formula & space group & case & theory & remark & result \\
\hline
NaICl & P1, No. 1 & - & HISS & - & effective mass of electrons 0.87 mₑ \\
TaW$_{2}$Mo$_{5}$ & I4/mmm, No. 139 & - & PET-OMat-S (machine-learned potential) & - & lowest ω$_{opt}$(Γ) (< 0 if imaginary) 118.7 cm^-1 \\
CsK2Tl2H5 & C2/m & - & PBEsol & without LO-TO splitting & maximum zone-center phonon frequency (no LO-TO splitting) 774 cm^-1 \\
ordered WSi$_{0.5}$Ge$_{0.5}$ & Cmmm, No. 65 & - & LDA & - & E$_{f}$ 0.28 eV atom⁻¹ \\
Mo$_{4}$Pt$_{3}$Ag & Cmm2, No. 35 & - & r2SCAN & - & a-axis length 5.474 Å; cell length b 9.008 Å; unit-cell edge length c 4.975 Å; ρ$_{calc}$ 14.58 g cm⁻³; average nearest-neighbor distance ⟨d$_{NN}$⟩ 2.734 Å \\
NbW & Fd$\bar{3}$m, No. 227 & under uniaxial strain of -2% in the [001] direction & r2SCAN & - & lowest ω$_{opt}$(Γ) (< 0 if imaginary) 170.4 cm^-1 \\
CdZn4Se5 & R3m & on the lattice of CdZn4S5 & r2SCAN & - & average nearest-neighbor distance ⟨d$_{NN}$⟩ 2.356 Å; mean distance between the selenium site and the 4 closest atoms 2.379 Å \\
ordered K$_{0.5}$Na$_{0.5}$MgAs & P4mm, No. 99 & - & HSE06 & - & lowest ω$_{opt}$(Γ) (< 0 if imaginary) 84.05 cm^-1 \\
Ba2IrNiO6 & Fm-3m & +3% biaxial strain in the (001) plane & r2SCAN & without LO-TO splitting & maximum zone-center phonon frequency (no LO-TO splitting) 706 cm^-1 \\
Ta$_{2}$Ge$_{3}$ & I4/mmm, No. 139 & - & PBEsol & - & electron-phonon resistivity at 300 K 40.0 μΩ·cm \\
TaGaSeCl4 & C2 & -1% uniaxial strain along [100] & HSE06 & - & computed lowest direct band-gap energy E$_{dir}$ 2.667 eV \\
CaCdSi & P6$_{3}$/mmc, No. 194 & - & HISS & - & lowest ω$_{opt}$(Γ) (< 0 if imaginary) -60.59 cm^-1 \\